Calculations on interstitial Mo (Mo_i) in m-HfO2 (net magnetization 1 μB (q = +5), 2 μB (q = +4)) with DD-r2SCAN (remark: the spin is unsure; an unsure charge correction; such values missed their lab check) yield a photon energy of vertical emission on electron capture at charge +5, if radiative of 3.98 eV and a vertical photoionisation energy for electron release from charge state +4 of 5.96 eV.

Calculations on interstitial C (C_i) in beta-Si3N4 (net magnetization 0 μB (q = +2), 1 μB (q = +1)) with HSE06 hybrid DFT (remark: such energies were too low in their lab check) yield a photon energy of vertical emission on electron capture at charge +2, if radiative of 3.30 eV and a vertical valence-band-to-defect transition energy, initial charge +2 of 2.47 eV.